With DFT (r2SCAN), we obtain for AgMnF3 (space group R-3c) a density of 5.42 g/cm³, an energy above competing phases of 73 meV/atom and a cohesive energy of 3.95 eV/atom.
Calculations on RbTeBr$_5$ (space group C2, #5) with r2SCAN+rVV10 yield a density of 4.30 g/cm³ and a cohesive energy of 2.38 eV/atom.
With DFT (r2SCAN), we obtain for Al$_2$EuSi$_2$ (space group P-3m1, #164) a density of 4.06 g/cm³, an energy above competing phases of -32 meV/atom, a cohesive energy of 4.14 eV/atom and a states at Fermi level of 0.33 per eV per atom.
Calculations on PdHgRb$_2$F$_6$ (space group I4/m, #87) with DFT (r2SCAN) yield a density of 5.48 g/cm³, an energy above competing phases of 24 meV/atom and a cohesive energy of 3.27 eV/atom.
Calculations on tetragonal InTe (space group I4/mcm) with DFT (r2SCAN) yield a density of 6.04 g/cm³, an energy above competing phases of 93 meV/atom and a cohesive energy of 2.72 eV/atom. In experiments on InTe (I4/mcm), the density is 6.29 g/cm³ (tetragonal).
With DFT (r2SCAN), we obtain for Ga$_2$IrZr (space group Cmcm, #63) (treated as non-magnetic) a density of 10.57 g/cm³, a cohesive energy of 5.39 eV/atom and a states at Fermi level of 0.37 per eV per atom.
With DFT (PBE), we obtain for Ba2CaSeO6 (space group Fm-3m) a density of 5.73 g/cm³, an energy above competing phases of -24 meV/atom and a cohesive energy of 4.84 eV/atom.
With r2SCAN+U, we obtain for Ga2AlCrO6 (space group Cmc21) a density of 5.27 g/cm³ and an energy above competing phases of 50 meV/atom.
With r2SCAN+rVV10, we obtain for Pb2Bi2Te5 (space group P-3m1) a density of 7.84 g/cm³, an energy above competing phases of 4 meV/atom and a cohesive energy of 3.01 eV/atom. As measured, Pb2Bi2Te5 (Pb2Bi2Se5 type, P-3m1) has a density of 8.1 g/cm³ (film, from lattice parameters, electron diffraction).
With DFT (r2SCAN), we obtain for Ca$_2$SrTeO$_6$ (space group P-1, #2) a density of 4.81 g/cm³ and a cohesive energy of 5.13 eV/atom.
With r2SCAN+U, we obtain for brownmillerite Fe$_2$Sr$_2$O$_5$ (space group Ima2, #46) a density of 4.98 g/cm³.
With DFT (PBE), we obtain for Ta5WPt2 (space group P-4m2) a density of 17.81 g/cm³, a cohesive energy of 7.86 eV/atom and a states at Fermi level of 1.24 per eV per atom.
With DFT (r2SCAN), we obtain for TcK$_2$OF$_4$ (space group P4/mmm, #123) a density of 3.25 g/cm³ and a cohesive energy of 4.40 eV/atom.
Calculations on BaSbO$_3$ (space group Fm-3m, #225) with DFT (r2SCAN) yield a density of 6.68 g/cm³, an energy above competing phases of 70 meV/atom and a cohesive energy of 4.82 eV/atom.
With r2SCAN+rVV10, we obtain for rhombohedral perovskite CsGeI$_3$ a density of 4.63 g/cm³, an energy above competing phases of -14 meV/atom and a cohesive energy of 2.77 eV/atom.
With DFT (PBE), we obtain for Cd$_3$MgBa$_2$Sb$_4$ (space group P3m1, #156) a density of 5.62 g/cm³, an energy above competing phases of -2 meV/atom, a cohesive energy of 2.45 eV/atom and a states at Fermi level of 0.013 per eV per atom.
With r2SCAN+D4, we obtain for NH$_4$SF$_3$ (space group C2/m, #12) a density of 1.49 g/cm³.
With r2SCAN+rVV10, we obtain for γ-Na2BeF4 (space group Pnma) a density of 2.59 g/cm³, an energy above competing phases of -23 meV/atom and a cohesive energy of 4.65 eV/atom. As measured, it has a density of 2.47 g/cm³.
With DFT (r2SCAN), we obtain for LiCoPd2 (space group Fm-3m) a density of 8.68 g/cm³, an energy above competing phases of 70 meV/atom, a cohesive energy of 3.81 eV/atom and a states at Fermi level of 0.43 per eV per atom.
Calculations on Ba$_4$O$_3$I$_2$ (space group Ibam, #72) with DFT (r2SCAN) yield a density of 5.21 g/cm³ and a cohesive energy of 4.69 eV/atom.
Calculations on Fe$_2$LiF$_6$ (space group I2$_1$2$_1$2$_1$, #24) with r2SCAN+U yield a density of 2.81 g/cm³ and an energy above competing phases of 118 meV/atom.
With r2SCAN+rVV10, we obtain for NaOH (space group P2$_1$3, #198) a density of 2.25 g/cm³, an energy above competing phases of 40 meV/atom and a cohesive energy of 3.54 eV/atom. Experiment gives NaOH (Cmcm) a density of 2.03 g/cm³ and a cohesive energy of 999.75 kJ/mol (enthalpy of atomisation at 298.15 K).
Calculations on MnKI$_3$ (space group Pnma, #62) with DFT (PBE) yield a density of 4.23 g/cm³, an energy above competing phases of 27 meV/atom and a cohesive energy of 2.58 eV/atom.
With DFT (r2SCAN), we obtain for IrLa$_2$Si (space group Pmc2$_1$, #26) a density of 8.22 g/cm³, a cohesive energy of 5.74 eV/atom and a states at Fermi level of 0.90 per eV per atom.
Calculations on Mn3Se4 (space group Fd-3m) with r2SCAN+rVV10 yield a density of 5.22 g/cm³, an energy above competing phases of 34 meV/atom, a cohesive energy of 3.82 eV/atom and a states at Fermi level of 0.44 per eV per atom.
With DFT (r2SCAN), we obtain for InCs$_3$H$_6$ (space group R-3m, #166) a density of 3.77 g/cm³ and a cohesive energy of 2.02 eV/atom.
Calculations on Ag2Te (space group Cmcm) with DFT (PBE) yield a density of 6.74 g/cm³ and a cohesive energy of 2.52 eV/atom. As measured, Ag2Te (P21/c) has a cohesive energy of 2.82 eV per atom (heats of formation). As measured, Ag2Te (hessite, P21/c) has a density of 8.4 g/cm³ (calculated from X-ray cell).
With DFT (r2SCAN), we obtain for Mg$_2$Lu (space group I4/mmm, #139) a density of 5.03 g/cm³, an energy above competing phases of 23 meV/atom, a cohesive energy of 2.61 eV/atom and a states at Fermi level of 0.61 per eV per atom.
Calculations on EuCaH$_2$Se (space group P3m1, #156) with r2SCAN+rVV10 yield a density of 4.70 g/cm³, an energy above competing phases of 62 meV/atom, a cohesive energy of 3.70 eV/atom and a states at Fermi level of 0.31 per eV per atom.
Calculations on ScTaO4 (space group P21212) with DFT (r2SCAN) yield a density of 6.87 g/cm³ and a cohesive energy of 7.30 eV/atom.
With r2SCAN+rVV10, we obtain for YBa$_2$BSe$_5$ (space group P-1, #2) a density of 5.07 g/cm³, an energy above competing phases of 49 meV/atom and a cohesive energy of 4.92 eV/atom.
With DFT (PBE), we obtain for NaB$_2$F$_7$ (space group C2/c, #15) a density of 1.92 g/cm³, an energy above competing phases of 4 meV/atom and a cohesive energy of 5.07 eV/atom.